According to r²SCAN, AlSrSiN$_{3}$ in Cc has a piezoelectric d coefficient for hydrostatic loading of 1.1 pC/N, a maximum shear-mode piezoelectric charge coefficient of 7.4 pC/N and a k²_max (thickness-shear mode) of 4.1 %. At the r²SCAN level, Na3AsS3 in P213 shows a piezoelectric d coefficient for hydrostatic loading of 0.0 pC/N, a maximum shear-mode piezoelectric charge coefficient of 6.3 pC/N and a k²_max (thickness-shear mode) of 0.7 %. According to r²SCAN, W$_{4}$K$_{2}$O$_{13}$ in C2 has a piezoelectric d coefficient for hydrostatic loading of 10.3 pC/N, a lowest principal piezoelectric d coefficient (E ∥ polar axis) of -16.1 pC/N, a maximum shear-mode piezoelectric charge coefficient of 38.5 pC/N and a k²_max (thickness-shear mode) of 21.3 %. According to r²SCAN, K$_{2}$Dy$_{3}$O$_{10}$B$_{3}$ in Cm has a piezoelectric d coefficient for hydrostatic loading of 5.4 pC/N, a maximum shear-mode piezoelectric charge coefficient of 41.8 pC/N and a k²_max (thickness-shear mode) of 18.2 %. At the r²SCAN level, Ti$_{2}$HoNaO$_{6}$ in Pmc2$_{1}$ shows a piezoelectric d coefficient for hydrostatic loading of 17.2 pC/N, a lowest principal piezoelectric d coefficient (E ∥ polar axis) of -3.1 pC/N, a maximum shear-mode piezoelectric charge coefficient of 54.1 pC/N and a k²_max (thickness-shear mode) of 31.7 %. At the r²SCAN level, Li$_{2}$GeO$_{3}$ in P6$_{1}$ shows a piezoelectric d coefficient for hydrostatic loading of 3.2 pC/N, a lowest principal piezoelectric d coefficient (E ∥ polar axis) of -6.7 pC/N, a maximum shear-mode piezoelectric charge coefficient of 18.7 pC/N and a k²_max (thickness-shear mode) of 14.9 %. At the r2SCAN+rVV10 level, BaSrMg2S4 in Cm shows a piezoelectric d coefficient for hydrostatic loading of 3.4 pC/N, a maximum shear-mode piezoelectric charge coefficient of 36.0 pC/N and a k²_max (thickness-shear mode) of 6.9 %. According to r2SCAN+rVV10, Rb6HgSe4 in P63mc has a piezoelectric d coefficient for hydrostatic loading of 12.6 pC/N, a lowest principal piezoelectric d coefficient (E ∥ polar axis) of -14.9 pC/N, a maximum shear-mode piezoelectric charge coefficient of 44.8 pC/N and a k²_max (thickness-shear mode) of 13.5 %.